r²SCAN+U run on BiV5O10 in C2/m finished: energy of formation = -2.34 eV per atom